Q: What does transition-state theory on PBEsol with r2SCAN+rVV10's prefactor give for a single Mn adatom on Al(111) (remark: the same calculation in r2SCAN+rVV10 missed its lab check on barriers; only a scale, as the barrier is under 3 kT)?
A: The rate per path of hopping in the easiest direction (25 °C) is 4.2e+11 s⁻¹, the rate per path of hopping in the easiest direction (100 °C) is 5.8e+11 s⁻¹, the rate per path of hopping in the easiest direction (250 °C) is 8.5e+11 s⁻¹ and the rate per path of hopping in the easiest direction (400 °C) is 1.1e+12 s⁻¹.

Q: What does transition-state theory on r2SCAN+rVV10 with RPBE's prefactor give for a homoepitaxial Co adatom on Co(0001) under 1.5% biaxial tensile strain (remark: not checked against measurements; only a scale, as the barrier is under 3 kT)?
A: The rate per path of hopping in the easiest direction (25 °C) is 1.9e+11 s⁻¹, the rate per path of hopping in the easiest direction (100 °C) is 3.2e+11 s⁻¹, the rate per path of hopping in the easiest direction (250 °C) is 5.8e+11 s⁻¹ and the rate per path of hopping in the easiest direction (400 °C) is 8.1e+11 s⁻¹.

Q: What does transition-state theory on PBEsol with r2SCAN+rVV10's prefactor give for a single Mo adatom on the Ru(0001) surface (remark: the same calculation in r2SCAN+rVV10 missed its lab check on barriers)?
A: The rate per path of hopping in the easiest direction (25 °C) is 270 s⁻¹, the rate per path of hopping in the easiest direction (100 °C) is 28000 s⁻¹, the rate per path of hopping in the easiest direction (250 °C) is 5.6e+06 s⁻¹ and the rate per path of hopping in the easiest direction (400 °C) is 1.1e+08 s⁻¹.

Task: estimate the transition-state theory on RPBE with PBEsol's prefactor result for a single Ru adatom on a pseudomorphic Ru bilayer on the Rh(111) surface (remark: not checked against measurements; the added element's arrangement is assumed).
Answer: rate per path of hopping in the easiest direction (25 °C) 1100 s⁻¹, rate per path of hopping in the easiest direction (100 °C) 90000 s⁻¹, rate per path of hopping in the easiest direction (250 °C) 1.3e+07 s⁻¹ and rate per path of hopping in the easiest direction (400 °C) 2.1e+08 s⁻¹

Q: What does transition-state theory on PBEsol with r2SCAN+rVV10's prefactor give for a single Rh adatom on the Cu(110) surface (remark: the same calculation in r2SCAN+rVV10 missed its lab check on barriers)?
A: The rate per path of hopping in the easiest direction (25 °C) is 90000 s⁻¹, the rate per path of hopping in the easiest direction (100 °C) is 2.8e+06 s⁻¹, the rate per path of hopping in the easiest direction (250 °C) is 1.4e+08 s⁻¹ and the rate per path of hopping in the easiest direction (400 °C) is 1.2e+09 s⁻¹.

Task: estimate the transition-state theory on r2SCAN+rVV10 result for a single Si adatom on the Ag(111) surface (remark: this method missed its lab check on barriers).
Answer: rate per path of hopping in the easiest direction (25 °C) 1.4e+11 s⁻¹

Q: What does transition-state theory on r2SCAN+rVV10 with rev-vdW-DF2's prefactor give for a single Cu adatom on θ-TaN(0001), with a full layer of NH in the places of the next N (remark: this method missed its lab check on barriers; the program warned about an electronic state; the slab's magnetism may be an artefact; an idealized termination)?
A: The rate per path of hopping in the easiest direction (25 °C) is 130000 s⁻¹, the rate per path of hopping in the easiest direction (100 °C) is 4.9e+06 s⁻¹, the rate per path of hopping in the easiest direction (250 °C) is 3e+08 s⁻¹ and the rate per path of hopping in the easiest direction (400 °C) is 3e+09 s⁻¹.

Q: What does transition-state theory on RPBE with r2SCAN+rVV10's prefactor give for a single W adatom on one layer of pseudomorphic W on Mo(110) (remark: not checked against measurements; the added element's arrangement is assumed)?
A: The rate per path of hopping in the easiest direction (25 °C) is 0.0016 s⁻¹, the rate per path of hopping in the easiest direction (100 °C) is 1.7 s⁻¹, the rate per path of hopping in the easiest direction (250 °C) is 4600 s⁻¹ and the rate per path of hopping in the easiest direction (400 °C) is 370000 s⁻¹.

Q: What does transition-state theory on r2SCAN+rVV10 give for an adsorbed Cu monomer on compressively strained Ta(110) (1.5%, biaxial) (remark: not checked against measurements)?
A: The rate per path of hopping in the easiest direction (25 °C) is 1e+07 s⁻¹, the rate per path of hopping in the easiest direction (100 °C) is 1.1e+08 s⁻¹, the rate per path of hopping in the easiest direction (250 °C) is 1.6e+09 s⁻¹ and the rate per path of hopping in the easiest direction (400 °C) is 7e+09 s⁻¹.

Q: What does transition-state theory on PBEsol with r2SCAN+rVV10's prefactor give for a single C adatom on the W(110) surface (remark: the same calculation in r2SCAN+rVV10 missed its lab check on barriers)?
A: The rate per path of hopping in the easiest direction (25 °C) is 8.8e-08 s⁻¹, the rate per path of hopping in the easiest direction (100 °C) is 0.00092 s⁻¹, the rate per path of hopping in the easiest direction (250 °C) is 35 s⁻¹ and the rate per path of hopping in the easiest direction (400 °C) is 12000 s⁻¹.

Q: What does transition-state theory on r2SCAN+rVV10 with PBEsol's prefactor give for a single W adatom on Pd(111) (remark: this method missed its lab check on barriers; the slab's magnetism may be an artefact)?
A: The rate per path of hopping in the easiest direction (25 °C) is 8.5e+10 s⁻¹.

Task: estimate the transition-state theory on PBEsol with r2SCAN+rVV10's prefactor result for a single Co adatom on the Ir(100) surface (remark: the same calculation in r2SCAN+rVV10 missed its lab check on barriers).
Answer: rate per path of hopping in the easiest direction (25 °C) 0.00011 s⁻¹, rate per path of hopping in the easiest direction (100 °C) 0.24 s⁻¹, rate per path of hopping in the easiest direction (250 °C) 1600 s⁻¹ and rate per path of hopping in the easiest direction (400 °C) 210000 s⁻¹

Q: What does transition-state theory on PBEsol with r2SCAN+rVV10's prefactor give for an adsorbed Zr monomer on graphene (remark: the same calculation in r2SCAN+rVV10 missed its lab check on barriers)?
A: The rate per path of hopping in the easiest direction (25 °C) is 79 s⁻¹, the rate per path of hopping in the easiest direction (100 °C) is 14000 s⁻¹, the rate per path of hopping in the easiest direction (250 °C) is 5e+06 s⁻¹ and the rate per path of hopping in the easiest direction (400 °C) is 1.3e+08 s⁻¹.

Task: estimate the transition-state theory on rev-vdW-DF2 result for a single Mg adatom on bare α-quartz SiO2(0001), closed by siloxane bridges (remark: the same calculation in r2SCAN+rVV10 missed its lab check on barriers; the prefactor is assumed, and may be tenfold off; only a scale, as the barrier is under 3 kT).
Answer: rate per path of hopping in the easiest direction (25 °C) 3.6e+12 s⁻¹, rate per path of hopping in the easiest direction (100 °C) 5e+12 s⁻¹, rate per path of hopping in the easiest direction (250 °C) 8e+12 s⁻¹ and rate per path of hopping in the easiest direction (400 °C) 1.1e+13 s⁻¹

Q: What does transition-state theory on r2SCAN+rVV10 give for a single Al adatom on the Au(111) surface (remark: this method missed its lab check on barriers; only a scale, as the barrier is under 3 kT)?
A: The rate per path of hopping in the easiest direction (100 °C) is 2.6e+11 s⁻¹, the rate per path of hopping in the easiest direction (250 °C) is 5.6e+11 s⁻¹ and the rate per path of hopping in the easiest direction (400 °C) is 8.6e+11 s⁻¹.

Task: estimate the transition-state theory on RPBE with rev-vdW-DF2's prefactor result for an isolated Ag adatom on clean β-Mo2N(001) (remark: the same calculation in r2SCAN+rVV10 missed its lab check on barriers).
Answer: rate per path of hopping in the easiest direction (25 °C) 350 s⁻¹, rate per path of hopping in the easiest direction (100 °C) 40000 s⁻¹, rate per path of hopping in the easiest direction (250 °C) 8.8e+06 s⁻¹ and rate per path of hopping in the easiest direction (400 °C) 1.7e+08 s⁻¹

Q: What does transition-state theory on PBEsol give for a single Si adatom on the Ti(0001) surface (remark: the same calculation in r2SCAN+rVV10 missed its lab check on barriers; the search for paths was incomplete; a saddle lies slightly off the traced path; the program warned about an electronic state; only a scale, as the barrier is under 3 kT)?
A: The rate per path of hopping in the easiest direction (100 °C) is 4.3e+11 s⁻¹, the rate per path of hopping in the easiest direction (250 °C) is 9.2e+11 s⁻¹ and the rate per path of hopping in the easiest direction (400 °C) is 1.4e+12 s⁻¹.

Task: estimate the transition-state theory on r2SCAN+rVV10 with rev-vdW-DF2's prefactor result for a Cu monomer on bare RuAl(110) (remark: this method missed its lab check on barriers; the program warned about an electronic state; the slab's magnetism may be an artefact).
Answer: rate per path of hopping in the easiest direction (25 °C) 410000 s⁻¹, rate per path of hopping in the easiest direction (100 °C) 7.6e+06 s⁻¹, rate per path of hopping in the easiest direction (250 °C) 2.1e+08 s⁻¹ and rate per path of hopping in the easiest direction (400 °C) 1.3e+09 s⁻¹

Q: What does transition-state theory on PBEsol with r2SCAN+rVV10's prefactor give for one Cu atom adsorbed on Si(111) with each topmost Si atom capped by a single H (remark: the same calculation in r2SCAN+rVV10 missed its lab check on barriers; the adatom is metastable, as it's lower once it enters or rearranges the surface)?
A: The rate per path of hopping in the easiest direction (25 °C) is 1.5e+10 s⁻¹ and the rate per path of hopping in the easiest direction (100 °C) is 4.3e+10 s⁻¹.

Q: What does transition-state theory on RPBE with r2SCAN+rVV10's prefactor give for an Re adatom on Re(0001) (remark: the same calculation in r2SCAN+rVV10 missed its lab check on barriers)?
A: The rate per path of hopping in the easiest direction (25 °C) is 13000 s⁻¹, the rate per path of hopping in the easiest direction (100 °C) is 590000 s⁻¹, the rate per path of hopping in the easiest direction (250 °C) is 4.7e+07 s⁻¹ and the rate per path of hopping in the easiest direction (400 °C) is 5.3e+08 s⁻¹.

Q: What does transition-state theory on RPBE with r2SCAN+rVV10's prefactor give for a Mo monomer on bare TiN(100) (remark: the same calculation in r2SCAN+rVV10 missed its lab check on barriers; the program warned about an electronic state; functionals disagree on its spin)?
A: The rate per path of hopping in the easiest direction (25 °C) is 440000 s⁻¹, the rate per path of hopping in the easiest direction (100 °C) is 9.1e+06 s⁻¹, the rate per path of hopping in the easiest direction (250 °C) is 2.8e+08 s⁻¹ and the rate per path of hopping in the easiest direction (400 °C) is 1.9e+09 s⁻¹.

Task: estimate the transition-state theory on HSE06//r2SCAN+rVV10 with r2SCAN+rVV10's prefactor result for a single Pd adatom supported on a MoS2 monolayer sheet (remark: the same calculation in r2SCAN+rVV10 missed its lab check on barriers).
Answer: rate per path of hopping in the easiest direction (25 °C) 7.5e+06 s⁻¹, rate per path of hopping in the easiest direction (100 °C) 1.1e+08 s⁻¹, rate per path of hopping in the easiest direction (250 °C) 2.2e+09 s⁻¹ and rate per path of hopping in the easiest direction (400 °C) 1.2e+10 s⁻¹